Computed values

crystal	theory	remark	system pressure [GPa]
Si:H glass (12.5 at.% H, 2.4 g/cc)	r2SCAN+rVV10	a learned potential made the glass	5.3
SiC1.275N0.225 glass (2.881 g/cc)	r2SCAN+rVV10	a learned potential made the glass	-0.4